compound	symmetry	case	functional	remark	result
Ba₂SrCu₃O₆	C2/m, no. 12	biaxial ε∥ = +1.6%, (100) plane	r²SCAN	-	distance from oxygen to the furthest atom in its first coordination sphere 2.000 angstrom; εzz (z normal to the (100) plane) -1.146 %
SrSn₂Te₃	P-3m1, no. 164	-	HSE06	-	K0 40 GPa
ScNbAs	P4/nmm	-	r²SCAN	-	unit-cell edge length a 3.856 angstrom; c-axis length 7.451 angstrom; theoretical density 6.378 g cm⁻³; average nearest-neighbor distance 2.758 angstrom
Hf₂TiSe₆	R-3, no. 148	under biaxial strain of +3% in the (0001) plane, other dimensions fixed	r2SCAN+D3(BJ)	without LO-TO splitting	top zone-centre optical mode 230 cm⁻¹
ordered Ag₂ZnSiSe₂.₅S₁.₅	P1, no. 1	-	r²SCAN	-	mean atomic volume 22.9 Å3/atom
TiCu₂Al₂	I4/mmm, no. 139	-	GGA-PBEsol	-	electronic density of states near the Fermi level (within about 0.2 eV) 0.423 states/eV per atom; spin polarization near the Fermi level 12.81 %; maximum site-projected spin moment 0.612 Bohr magnetons
Mg₂MoO₅	Cmcm, no. 63	-	MACE-MPA-0 (machine-learned potential)	-	frequency of the highest optical mode at Γ in the computed cell 821.9 cm⁻¹
InGa₂TeSe₂	P3m1, no. 156	-	r2SCAN+D3(BJ)	-	formation energy from the elements -0.56 eV/atom